Calculated properties

crystal & system & theory & unit-cell parameter a [Å] & unit-cell parameter b [Å] & mean nearest-neighbour distance [Å] & separation of the outermost nuclei along the surface normal [Å] \\
\hline
MgPtIn & (100) film, about 14 Å thick & DFT-PBEsol & 3.469 & 8.804 & 2.729 & 12.36 \\